First-principles data

| formula | space group | case | measured | theory | remark | result |
|---|---|---|---|---|---|---|
| ordered In₀.₅Ga₀.₅S | - | freestanding sheet, both in-plane lattice constants changed by +1% | - | HSEsol | - | calculated smallest direct gap 2.528 eV |
| ordered SrPd₂AsSb₀.₅P₀.₅ | P4mm | (100) in-plane biaxial strain of +0.8% | - | PBEsol | - | density of states within about 0.2 eV of the Fermi level 0.434 states/eV per atom; energy relative to the unstrained cell 1.228 meV/atom; mean in-plane stress, positive in tension 1.244 GPa |
| Sn2Si4C3Ge3 | P3m1 | at 4 GPa | - | rev-vdW-DF2 | - | calculated band gap 0.00 eV |
| diphosphorus pentasulfide | Fdd2 | - | P4S10 (P-1): formation enthalpy -309 kJ/mol (298 K) | r2SCAN | - | formation energy -0.13 eV/atom |
| titanium(III) oxyfluoride | R3̄m | (0001) in-plane biaxial strain of +0.5% | - | AM05 | - | magnetic moment 0.33 μB/atom |
| O₉SnSr₃Ti₂ | P4/mmm | uniaxial strain ∥ [100]: +2.4% | - | MACE-MPA-0 (machine-learned potential) | - | volume 13.0 Å³/atom |
| HfO₄Sn | P4̄m2 | - | - | GW (G₀W₀@PBE) | - | calculated band gap 3.16 eV |
| ordered InGa₀.₅Al₀.₅O₃ | Cm | - | - | MACE-MPA-0 (machine-learned potential) | without LO-TO splitting | highest zone-center phonon 723 cm-1 |
| LuNbSe4 | - | sheet, -0.75% uniaxial strain in its plane, at right angles to a shortest lattice vector | - | PBE | - | work function 5.67 eV |
| ordered WS₁.₅Se₀.₅ | - | freestanding sheet, same cell size and shape as Ti₂S₃Se | - | HSE06 | doubtful | ionization potential 5.55 eV |
| Ga₂MnO₆Pb | P6̄m2 | - | - | revTPSS | - | density of states within about 0.2 eV of the Fermi level 0.120 states/eV per atom; spin polarisation near the Fermi level 23.10 %; largest spin moment on one atom 3.607 μB |
| Al₄NiPt₃ | R3 | +1% biaxial strain in (0001), no Poisson relaxation | - | LDA | - | density of states within about 0.2 eV of the Fermi level 0.193 states/eV per atom; energy relative to the unstrained cell 3.863 meV/atom; mean in-plane stress, positive in tension 4.447 GPa |